monoclinic zirconia, C_O–Ga_Zr pair, charge -3, on the O site with 4 Zr at 2.15 to 2.27 Å, atom: Zr with 6 O at 2.07 to 2.31 Å and 1 C at 2.18 Å, 2.2 Å from the defect by r²SCAN ΔSCF (remark: such values missed their lab check, which had only other elements) => Zr 3d XPS chemical shift relative to the defect-free host -1.63 eV, initial-state component of the zirconium 3d XPS chemical shift, referenced to the defect-free host -1.27 eV, final-state term of the Zr 3d CLS (referenced to the defect-free bulk) -0.36 eV
amorphous SiO2 with an amorphous Hf0.5Zr0.5O2 overlayer, Zr atom (bonded to 6 O at 2.05 to 2.38 Å; 2.1 Å from the defect's centre; 4.9 Å into the amorphous Hf0.5Zr0.5O2 from the other interface) at an O vacancy (charge -2; 5.6 Å into the amorphous Hf0.5Zr0.5O2 from the interface) in a stack by PBEsol ΔSCF on HSE06 geometries (remark: atoms' shifts narrowly missed their lab check; one small model of the interface; includes a wider rearrangement of the stack) => zirconium 3d binding energy minus its average over the interior of the amorphous Hf0.5Zr0.5O2 lacking the defect -1.89 eV, initial-state (IS) core-level shift ΔEIS of Zr 3d, with the mean binding energy inside the defect-free amorphous Hf0.5Zr0.5O2 taken as zero -1.15 eV, final-state contribution to the Zr 3d core-level shift relative to the mean line inside defect-free amorphous Hf0.5Zr0.5O2 -0.74 eV
amorphous Al2O3 with an amorphous ZrO2 overlayer, Zr atom (bonded to 6 O at 2.02 to 2.24 Å; 2.1 Å from the defect's centre; 0.8 Å into the amorphous ZrO2 from the interface) at an O vacancy (charge +2; 1.9 Å into the amorphous ZrO2 from the interface) in a stack by HSE06 ΔSCF (remark: atoms' shifts narrowly missed their lab check; one small model of the interface; includes a wider rearrangement of the stack; atoms move off their sites; the defect has rebonded away from its first site) => zirconium 3d binding energy minus its average over the interior of the amorphous ZrO2 lacking the defect 0.70 eV